## Br-Ge(100) surface (2×1, 1 Br on each dimer atom), etch step (*Ge)GeBr3 + HBr(g) → *GeH + GeBr4(g) (HBr breaking the last Ge-Ge back bond; once the site has reacted with 2 Br2), 1.28 nm² cell
rev-vdW-DF2//r2SCAN+rVV10 results
remark: r2SCAN+rVV10 missed its lab check on barriers; a barrierless path may exist; a higher saddle may lie on the way; includes the strain of a crowded layer; other bonds change too; the saddle covers only a later part of the step
kinetic barrier from the starting point of the reaction pathway: 0.84 eV
TS energy relative to isolated reactants: -0.30 eV

## clean Si(001)-(2×1) apart from the reaction site, reaction SiHCl2* → SiHCl* + Cl* (decomposition of an adsorbed fragment; the group's Cl moves to a surface Si atom that is bonded to its site, and its Si atom bonds to a surface Si atom that is bonded to its site) at neighbouring atoms of two dimers in one row (Si-SiHCl2 and Si-H), 2.36 nm² cell
RPBE//r2SCAN+rVV10 results
remark: r2SCAN+rVV10 missed its lab check on barriers; the reference surface isn't in its lowest form; the reference surface relaxed to a lower form
reaction barrier: 0.84 eV
energy barrier of the reverse step: 0.62 eV

## AlN(10-10) facet whose top Al atoms each carry one NH$_{2}$ and whose top N atoms each carry one H, etch step *Al + *NH + HF(g) + HF(g) → *Al-F + *NH-H + HF(g) (HF splitting its H-F bond over Al and NH, with a second HF as the proton's relay), 0.93 nm² cell
RPBE//r2SCAN+rVV10 results
remark: not checked against measurements; a higher saddle may lie on the way; other bonds change too; the saddle covers only a later part of the step
kinetic barrier from the starting point of the reaction pathway: 0.72 eV
TS energy relative to isolated reactants: -0.68 eV
overall E$_{a}$ (max. rise from any state to a later one, incl. desorption): 1.28 eV

## bare Ta(110) facet, reaction WF5* → WF4* + F* (further dissociation; following WF6 → WF5* + F*; the grafted W is bonded to four Ta of the surface), 1.23 nm² cell
r2SCAN+rVV10 results
remark: not checked against measurements; its electronic state is in doubt; the starting surface has a lower form
reaction barrier: 0.02 eV